Crystal & Symmetry & System & Theory & Volume change [%] \\
\hline
BiTaS2Se2 & P3m1 & at 1.5 GPa & PBE+D3(BJ) & -3.585 \\